Calculations on a (001) slab of MgTi4N5 (Immm) (7.5 Å thick) with DFT (r2SCAN) yield a theoretical band gap of 0.00 eV.